DFT results

formula; symmetry; system; theory; remark; result
AsCuSe2; Pnma; Mn dopant on a Cu site, 25% Mn doping; r²SCAN+rVV10; doubtful: the moment doesn't fit the electron count, so bands are partly filled on this k-mesh; calculated HOMO-LUMO energy gap ΔEHL 0.000 eV
cubic copper nitride; -; -; DFT-PBEsol; -; calculated HOMO-LUMO energy gap ΔEHL 0.000 eV
Fe3Sb2Ti2; R3m; Se dopant on a Sb site (13-fold site), 1 in every 8 substituted; r²SCAN+rVV10; -; calculated HOMO-LUMO energy gap ΔEHL 0.000 eV
Cl6InNa3; R3; Pb dopant on a Na site (site 3 of 3), 1 in every 9 substituted; DD-RSH-CAM; -; "calculated HOMO-LUMO energy gap ΔEHL 2.799 eV; total spin moment per cell 1 μB; maximum atom-resolved spin moment 0.498 μB"
CaCl6Na2Pb; R3; Se dopant on a Cl site (site 2 of 2), 1 in every 18 substituted; DD-r²SCANH; -; "calculated HOMO-LUMO energy gap ΔEHL 3.530 eV; total spin moment per cell 1 μB; maximum atom-resolved spin moment 0.544 μB"
AlAs4Ga4Sb; R3m; neutral Al antisite on the Ga site (site 4 of 4), 30-atom supercell; SOGGA; -; calculated HOMO-LUMO energy gap ΔEHL 0.000 eV
Ge15Si; P1; -; BEEF-vdW; -; calculated HOMO-LUMO energy gap ΔEHL 0.078 eV
ZrSiS (zirconium silicon sulfide); P4/nmm; As dopant on a Si site, 1 in every 8 substituted; DFT (LDA); -; calculated HOMO-LUMO energy gap ΔEHL 0.000 eV
InNbO4; P2/c; Er substituting for Nb, 1 in 4; DFT-r2SCAN; -; calculated HOMO-LUMO energy gap ΔEHL 0.000 eV
Ga2Te5 (digallium pentatelluride); I4/m; vanadium dopant on a Ga site, 1 in every 8 substituted; DFT-PBEsol; -; calculated HOMO-LUMO energy gap ΔEHL 0.117 eV
RhBO3; R-3c; Ru substituting for Rh, 1 in 8; DFT-PBEsol; -; calculated HOMO-LUMO energy gap ΔEHL 0.256 eV
O4PtSn; -; neutral Sn vacancy in a sheet, 36-atom supercell; DFT-r2SCAN; -; calculated HOMO-LUMO energy gap ΔEHL 0.282 eV
O1-nickel dioxide; P-3m1; Cd dopant on a Ni site, 16.7% Cd doping; evGW0@r²SCAN; -; calculated HOMO-LUMO energy gap ΔEHL 0.849 eV
Ge13Si; R3; -; AM05; -; calculated HOMO-LUMO energy gap ΔEHL 0.199 eV
Cd3Se2Te; P31m; Sb dopant on a Cd site (next to 4 Se), 1 in every 18 substituted; DFT-HSE06; -; "calculated HOMO-LUMO energy gap ΔEHL 0.740 eV; total spin moment per cell 1 μB; maximum atom-resolved spin moment 0.512 μB"
Ga3K; F222; Sn dopant on a Ga site (4-fold site), 1 in every 18 substituted; DFT-PBEsol; -; calculated HOMO-LUMO energy gap ΔEHL 0.000 eV
Ba8NO11Sr4; C2; -; DFT-HSE06; -; "calculated HOMO-LUMO energy gap ΔEHL 2.336 eV; maximum atom-resolved spin moment 0.837 μB"
Ag3CuIn4Te8; P-4; Zr substituting for In (site 2 of 3), 1 in 8; DFT (LDA); doubtful: the moment doesn't fit the electron count, so bands are partly filled on this k-mesh; calculated HOMO-LUMO energy gap ΔEHL 0.000 eV
As3In6PSb2; P-4m2; Cd dopant on an In site (next to 4 As), 1 in every 12 substituted; DFT-HSE06; -; calculated HOMO-LUMO energy gap ΔEHL 0.000 eV
Ga5Al3P8; Pm; neutral Al vacancy (site 1 of 3), 32-atom cell; DFT-HSE06; doubtful: the run may have ended in a false, metastable or unconverged electronic or spin state; "calculated HOMO-LUMO energy gap ΔEHL 0.000 eV; total spin moment per cell 0.500 μB; maximum atom-resolved spin moment 0.229 μB"
AlIn2PSb2; P3m1; neutral P vacancy (next to 4 In), 48-atom supercell; DFT (LDA); -; calculated HOMO-LUMO energy gap ΔEHL 0.000 eV
sylvanite AgAuTe4; -; -; DFT-r2SCAN; -; calculated HOMO-LUMO energy gap ΔEHL 0.000 eV
PtTe2; Pa-3; neutral Te vacancy, 24-atom cell; DFT (LDA); -; calculated HOMO-LUMO energy gap ΔEHL 0.000 eV
AlGa3In2Sb6; Pm; Si dopant on an Al site, 1 in every 4 substituted; TM; -; calculated HOMO-LUMO energy gap ΔEHL 0.000 eV